Computed values

* Pb3S5Zn2 (C2/m, #12): PBE0 calculated energy gap 1.61 eV
* Ge2Si (Imma, #74): hybrid DFT (HSE06) calculated energy gap 0.99 eV
* CaHgS3Zn (P3m1, #156): hybrid DFT (HSE06) calculated energy gap 1.63 eV
* HLuTe (P-6m2, #187): hybrid DFT (HSE06) calculated energy gap 2.11 eV